Simulation summary

[r2SCAN+rVV10] C4H8CdF4MoN2O4 [P3221]: mean Bader basin volume (F) = 14.6 Å³
[r2SCAN+rVV10] Cr2InTe4 [Fd-3m]: mean Bader basin volume (In) = 26.1 Å³, mean Bader basin volume (Cr) = 12.9 Å³, mean Bader basin volume (Te) = 37.6 Å³
[r2SCAN meta-GGA] Ga3RhScSi2Y2 [Amm2]: mean Bader basin volume (Y) = 15.2 Å³, mean Bader basin volume (Sc) = 11.7 Å³, mean Bader basin volume (Rh) = 21.8 Å³, mean Bader basin volume (Ga) = 17.2 Å³, mean Bader basin volume (Si) = 24.6 Å³
[r2SCAN+rVV10] C10H22Cl2CuN2O8S2 [P-1]: mean Bader basin volume (N) = 9.8 Å³, mean Bader basin volume (H) = 5.7 Å³, mean Bader basin volume (Cu) = 10.7 Å³, mean Bader basin volume (C) = 8.1 Å³, mean Bader basin volume (O) = 16.6 Å³, mean Bader basin volume (S) = 19.9 Å³
[r2SCAN meta-GGA] LaPd4In6 [P-6m2]: mean Bader basin volume (La) = 24.4 Å³, mean Bader basin volume (Pd) = 21.2 Å³, mean Bader basin volume (In) = 20.1 Å³
[r2SCAN meta-GGA] Fe3S2Se4 [Pm]: mean Bader basin volume (Fe) = 9.9 Å³, mean Bader basin volume (Se) = 18.7 Å³, mean Bader basin volume (S) = 17.5 Å³
[r2SCAN+U] FrNiNbO2F4 [C2]: mean Bader basin volume (Fr) = 41.0 Å³, mean Bader basin volume (Ni) = 8.8 Å³, mean Bader basin volume (Nb) = 9.0 Å³, mean Bader basin volume (O) = 15.3 Å³, mean Bader basin volume (F) = 14.2 Å³
[r2SCAN+rVV10] Na3Ce2AcS6 [C2/m]: mean Bader basin volume (Na) = 9.7 Å³, mean Bader basin volume (Ce) = 20.4 Å³, mean Bader basin volume (Ac) = 24.4 Å³, mean Bader basin volume (S) = 34.9 Å³
[r2SCAN meta-GGA] Cs2O11Ti5 [C2/m]: mean Bader basin volume (Cs) = 34.7 Å³, mean Bader basin volume (Ti) = 7.1 Å³, mean Bader basin volume (O) = 14.7 Å³
[r2SCAN meta-GGA] AlCuPdZr [P-6m2]: mean Bader basin volume (Zr) = 14.2 Å³, mean Bader basin volume (Pd) = 23.5 Å³, mean Bader basin volume (Cu) = 17.7 Å³, mean Bader basin volume (Al) = 9.7 Å³
[r2SCAN meta-GGA] F8Na2PdSn [P-1]: mean Bader basin volume (Na) = 8.4 Å³, mean Bader basin volume (Pd) = 18.6 Å³, mean Bader basin volume (Sn) = 9.3 Å³, mean Bader basin volume (F) = 15.8 Å³
[r2SCAN+rVV10] C10H10O6 [P-1]: mean Bader basin volume (C) = 8.3 Å³, mean Bader basin volume (H) = 5.0 Å³, mean Bader basin volume (O) = 15.1 Å³
[r2SCAN+rVV10] C6H4N2Se [P21/c]: mean Bader basin volume (C) = 10.6 Å³, mean Bader basin volume (H) = 6.2 Å³, mean Bader basin volume (N) = 18.5 Å³, mean Bader basin volume (Se) = 26.7 Å³
[r2SCAN+rVV10] BaSi2S5 [Fd-3m]: mean Bader basin volume (Ba) = 28.0 Å³, mean Bader basin volume (Si) = 5.6 Å³, mean Bader basin volume (S) = 31.9 Å³
[r2SCAN meta-GGA] NdCdTl [P63/mmc]: mean Bader basin volume (Nd) = 23.3 Å³, mean Bader basin volume (Cd) = 25.2 Å³, mean Bader basin volume (Tl) = 32.1 Å³
[r2SCAN meta-GGA] AuTiZr2 [Ama2]: mean Bader basin volume (Zr) = 17.5 Å³, mean Bader basin volume (Ti) = 13.9 Å³, mean Bader basin volume (Au) = 29.2 Å³
[r2SCAN+U] Mn2TiSnO6 [R3]: mean Bader basin volume (Mn) = 10.2 Å³, mean Bader basin volume (Ti) = 6.9 Å³, mean Bader basin volume (Sn) = 9.8 Å³, mean Bader basin volume (O) = 12.5 Å³
[r2SCAN meta-GGA] S5Sm2Th [Pnma]: mean Bader basin volume (Sm) = 17.8 Å³, mean Bader basin volume (Th) = 19.6 Å³, mean Bader basin volume (S) = 25.9 Å³
[r2SCAN meta-GGA] Ti6TaBi [Amm2]: mean Bader basin volume (Ti) = 14.8 Å³, mean Bader basin volume (Ta) = 27.8 Å³, mean Bader basin volume (Bi) = 29.7 Å³
[r2SCAN+U+rVV10] Br8Cu2LiRb3 [C2/m]: mean Bader basin volume (Rb) = 29.3 Å³, mean Bader basin volume (Li) = 3.9 Å³, mean Bader basin volume (Cu) = 14.2 Å³, mean Bader basin volume (Br) = 39.3 Å³
[r2SCAN+rVV10] Cs3CaCd2Br9 [P-3m1]: mean Bader basin volume (Cs) = 39.8 Å³, mean Bader basin volume (Ca) = 13.2 Å³, mean Bader basin volume (Cd) = 16.4 Å³, mean Bader basin volume (Br) = 38.5 Å³
[r2SCAN+U+rVV10] Br2Cl4In2Ti [C2/m]: mean Bader basin volume (In) = 28.5 Å³, mean Bader basin volume (Ti) = 8.4 Å³, mean Bader basin volume (Br) = 32.3 Å³, mean Bader basin volume (Cl) = 27.9 Å³
[r2SCAN meta-GGA] CuMg11Y [C2/m]: mean Bader basin volume (Y) = 22.5 Å³, mean Bader basin volume (Mg) = 14.5 Å³, mean Bader basin volume (Cu) = 64.5 Å³
[r2SCAN meta-GGA] O6PtY2Zn [P21/c]: mean Bader basin volume (Y) = 12.1 Å³, mean Bader basin volume (Zn) = 8.3 Å³, mean Bader basin volume (Pt) = 12.2 Å³, mean Bader basin volume (O) = 11.9 Å³